{"formula": "Ti4MnRh3", "sg": "P4/mmm", "xc": "r2SCAN meta-GGA", "density of states within about 0.4 eV of the Fermi level [states/eV per atom]": 0.774}
{"formula": "LaYGeSe", "sg": "R3m", "xc": "HSE12s", "computed band gap [eV]": 0.00}
{"formula": "hexagonal RbSnBi", "sg": "P63mc, #186", "case": "neutral O at an interstitial site, 24-atom supercell, elemental reference states", "xc": "DFT-LDA", "remark": "doubtful: it includes the strain energy of another functional's geometry", "formation energy [eV]": -2.87}
{"formula": "alpha-PbO2-type germanium(IV) oxide", "case": "Mg dopant on a Ge site, 1 out of 8", "xc": "GGA-PBEsol", "net spin moment of the cell [μB]": 2, "largest spin moment on one atom [μB]": 0.204}